Simulation summary

1. polar orthorhombic hafnium oxide in Pca2₁, pair made of a C-on-O substitution and a Zr-on-Hf substitution, charge -1, spin 1/2, on the O site with 4 Hf at a mean 2.18 Å, about C1 symmetry, nucleus: O with 3 Hf at 2.02 to 2.16 Å, 2.84 Å from the atom with the most spin: HSE (remark: this charge is never the stable one; the electron may be partly the host's own) isotropic ¹⁷O hyperfine coupling a -6.43 MHz, axial ¹⁷O hyperfine coupling b (A∥ = a + 2b) -2.74 MHz, quadrupole coupling eQVzz/h of ¹⁷O 1.79 MHz, field-gradient asymmetry η 0.49, net spin on the atom (in its Voronoi cell) 0.015 electrons, net s spin on the atom (in its PAW sphere) 0.001 electrons
2. α-alumina, pair made of a C-on-Al substitution and a missing Al atom, charge +1, spin 3/2, about C1 symmetry, nucleus: O with 4 Al at 1.86 to 2.04 Å, 9.98 Å from the atom with the most spin: DD-PBE0 on HSE06 geometries (remark: a state with opposed spins is lower; the ground state is unsure) isotropic ¹⁷O hyperfine coupling a -10.2 MHz, axial ¹⁷O hyperfine coupling b (A∥ = a + 2b) -7.32 MHz, quadrupole coupling eQVzz/h of ¹⁷O 3.14 MHz, net spin on the atom (in its Voronoi cell) 0.123 electrons